Simulation summary

Crystal  Symmetry  System  Theory  Remark  Result
cubic yttrium oxide  Ia-3, cubic  substitutional nickel on the yttrium site, on Y bonded to 6 O at 2.28 Å on average, magnetization 1 μB per cell at charge 0 and 2 μB per cell at charge -1  HISS  -  mass-weighted displacement ΔQ between charge states 0 and -1 2.91 amu^½ Å; ΔR<sub>max</sub> between charge states 0 and -1 0.27 Å
intermediate of the H<sub>2</sub>F<sub>3</sub>⁻ anion breaking the Si-N linkage in the SiN_x cluster model Si(OH)<sub>2</sub>F-NHSiH<sub>3</sub> in aqueous solution  -  3 further explicit waters, etchant at 1 mol/L, associative path; at this point: adduct  ωB97M-V/SMD//B3LYP-D4  -  Si–N(leaving group) Wiberg bond index 0.42; IAO charge on the central Si atom 1.94 e; net atomic charge of the leaving N from IAO population analysis -0.95 e
Pd substituting for one Mo atom at a depth of 4.1 Å in Si-terminated Mo<sub>3</sub>Si(110)  -  -  rev-vdW-DF2  -  height of Pd relative to the top atomic plane of the clean surface -4.11 Å; Δr(Pd) relative to the lattice site 0.08 Å; shortest d(Pd–Mo) 2.54 Å; shortest d(Pd–Si) 2.70 Å; net charge on palladium (Bader partitioning) -0.62 e; largest shift in a host atom's position 0.12 Å
wurtzite ZnO  P63mc  As on Zn's site, net spin 0 μB at charge +3 and 1 μB at charge +2  hybrid DFT (HSE06)  one charge is never the lowest (negative U); such barriers missed their lab check, and real ones can be far lower  classical h⁺ capture barrier (CCD curve crossing, q<sub>initial</sub> = +2) 0.06 eV
a-InGaZnO (In:Ga:Zn = 2:1:2)  -  In atom (bonded to 6 O at 2.13 to 2.37 Å), non-defective cell, melt-quench realization 7  HSE06 on r2SCAN geometries  such values missed their lab check, which had only other elements; a learned potential made the glass  ¹¹⁵In C_Q 157 MHz
amorphous In-Ga oxide (In:Ga = 2:1)  -  O atom (of a hydroxyl; neighbours Ga at 1.98 Å (which has 5 O), Ga at 2.10 Å (5 O), In at 2.14 Å (6 O); H at 1.005 Å; 1.01 Å from the defect) at interstitial H (charge +1; as a hydroxyl; nearest metals Ga at 2.5 Å, Ga at 2.6 Å, In at 2.7 Å, In at 2.8 Å and In at 2.9 Å)  r2SCAN with half a core hole  such values missed their lab check; a learned potential made the glass  O K-edge onset energy relative to that of the same atom in the defect-free cell 1.74 eV; O K-edge XAS centroid shift vs. the same atom in the defect-free structure 1.56 eV
indium phosphide  -  substitutional silicon on the indium site paired with an indium vacancy, charge -1, spin 1/2, about C1 symmetry, nucleus: In with 4 P at 2.54 to 2.57 Å, 2.55 Å from the atom with the most spin  r2SCAN on HSE06 geometries  the isotropic part lacks core polarization; in a test radical the isotropic part was over 25% off the all-electron value  indium-115 isotropic HFC constant -84.3 MHz; anisotropic ¹¹⁵In hyperfine interaction constant b (A∥ = a + 2b) 1.69 MHz
β-gallium oxide  C2/m, monoclinic  substitutional sulfur on the oxygen site paired with substitutional zinc on the gallium site, charge +1, O position with CN 3 and d(O–Ga) = 1.84–1.94 Å, plus Ga position with CN 6 and d(Ga–O) = 1.94–2.07 Å  DFT (r2SCAN)  such values missed their lab check, which had only other elements  initial-state Ga 2p core-level shift ΔE<sub>B</sub> with respect to the perfect crystal for the atom at 2.6 Å from the defect centre 0.52 eV; initial-state Ga 2p core-level shift ΔE<sub>B</sub> with respect to the perfect crystal for the atom at 2.8 Å from the defect centre 0.28 eV; initial-state Ga 2p core-level shift ΔE<sub>B</sub> with respect to the perfect crystal for the atom at 2.9 Å from the defect centre 0.86 eV; initial-state Ga 2p core-level shift ΔE<sub>B</sub> with respect to the perfect crystal for the atom at 3.6 Å from the defect centre 0.76 eV; initial-state Ga 2p core-level shift ΔE<sub>B</sub> with respect to the perfect crystal for the atom at 3.9 Å from the defect centre 0.02 eV; initial-state Ga 2p core-level shift ΔE<sub>B</sub> with respect to the perfect crystal for the atom at 4.0 Å from the defect centre 0.76 eV
zinc-blende GaP  F-43m  S on P's site next to S on P's site, charge +1, spin 1/2, about C2v symmetry, nucleus: P with 4 Ga at 2.35 to 2.36 Å, 9.7 Å from the atom with the most spin, mean of 4 alike  PBEsol on HSE06 geometries  this charge is never the stable one  N↑ − N↓ in the atom's Voronoi cell 0.003 electrons
reaction MoO2(acac)2* → MoO2(CH3C(O)CC(CH3)O)(acac)* + H* on Mo(110) precovered with 4.6 NH per nm²  -  1.75 nm² cell, acac: acetylacetonate  rev-vdW-DF2  this method missed its lab check on clean surfaces' barriers  E<sub>a</sub> from the adsorbed reactant 0.63 eV; transition-state energy relative to the gas-phase reactant -4.87 eV; E<sub>TS</sub>(covered) − E<sub>TS</sub>(clean), both relative to the gas phase 0.54 eV
interstitial O in the HfSiO<sub>4</sub>/Si(001) interface region  -  0.8 Å into the amorphous HfSiO4 from interface 2, the lower (001) face of Si against HfSiO4, bonded to 2 Hf at charge 0, bonded to 1 Hf + 1 Si at charge -2  TASK  one site in one model; includes a wider rearrangement of the stack; the defect moves or rebonds away from this site; its depth differs with its charge; the same calculation in HSE06 missed its lab check  Fermi energy relative to the Si VBM at which charge states 0 and -2 are equally stable 0.12 eV
CH<sub>3</sub>C(CH<sub>3</sub>)NCCH<sub>3</sub>* on Al/Cu-terminated θ-CuAl<sub>2</sub>(101)  -  -  rev-vdW-DF2  -  net adsorbate charge (Bader partitioning of the electron density) -1.14 e; adsorption-induced work function shift Δφ for a surface area of 1.41 nm² per adsorbate -0.69 eV; ω<sub>max</sub> of the adsorbate (harmonic) 3030 cm⁻¹